Calculated properties

Task: estimate the r2SCAN+D3(BJ) result for Br3Te (space group Cm) (at 2 GPa) (remark: without LO-TO splitting).
Answer: highest phonon wavenumber at q = 0 (without LO–TO splitting) 232 cm^-1

Task: estimate the r²SCAN result for Al6CuRu (space group Fm-3m).
Answer: resistivity ρ at 300 K 21.5 uOhm cm

Task: estimate the HISS result for LiSb3Si2 (space group Imm2).
Answer: V/N 27.3 Å³ per atom

Task: estimate the rev-vdW-DF2 result for Ba2Bi2Br2CaSr (space group R3m).
Answer: compression modulus 26 GPa

Task: estimate the PET-OMat-S (machine-learned potential) result for As4Mg2Sr3 (space group C2/m).
Answer: V/N 27.0 Å³ per atom

Task: estimate the BLYP result for MgY2GeO6 (space group R-3) (remark: doubtful).
Answer: direction-averaged hole mass mh (harmonic mean) 1.950 m_e

Task: estimate the r2SCAN+rVV10 result for stranskiite (As2CuO8Zn2).
Answer: magnetization M 0.08 μ_B/atom

Task: estimate the MACE-MPA-0 (machine-learned potential) result for C2Mo4PZn (space group P-6m2).
Answer: V/N 12.6 Å³ per atom

Task: estimate the HSE result for BHf2Se MAX phase (remark: doubtful: it includes the strain energy of another functional's geometry).
Answer: ΔHf -1.18 eV atom⁻¹

Q: What does r²SCAN give for Nb5Cr (space group Cmmm) (-1.2% biaxial strain in the (010) plane)?
A: The lattice constant a is 4.653 angstrom, the b-axis lattice constant is 13.59 angstrom, the c is 3.201 angstrom, the ρ is 8.476 g/cc, the average nearest-neighbor distance is 2.710 angstrom and the min. Cr–1NN distance is 2.658 angstrom.

Task: estimate the r²SCAN result for Na2GeBr2Cl2 (space group Cmmm) (+1% uniaxial strain along [010]).
Answer: ΔE vs. the undeformed cell 0.282 meV/atom and σ (uniaxial, tension positive) 0.332 GPa

Q: What does optB88-vdW give for AlBGaSb3 (space group C222_1) (remark: doubtful: it includes the strain energy of another functional's geometry)?
A: The ΔHf is 0.08 eV atom⁻¹.

Q: What does HSE give for AlGaIn2P4 (space group Pm)?
A: The lattice constant a is 6.959 angstrom, the b-axis lattice constant is 4.018 angstrom, the c is 6.978 angstrom, the ρ is 4.063 g/cc, the average nearest-neighbor distance is 2.412 angstrom and the conventional unit cell angle β is 109.4 degrees.

Task: estimate the BEEF-vdW result for Au2InO4 (space group I41/a).
Answer: electronic DOS in a window of about ±0.4 eV centered on the Fermi energy 0.483 states/eV per atom

Task: estimate the GGA-PBEsol result for Ti6CN5 (space group P-6m2).
Answer: elastic stiffness coefficient c44 28.72 GPa, highest spin moment of any atom 0.241 μ_B and Poisson's ratio (Hill) 0.336

Task: estimate the GGA-PBEsol result for tetragonal FeSi2 (remark: without LO-TO splitting).
Answer: highest phonon wavenumber at q = 0 (without LO–TO splitting) 554 cm^-1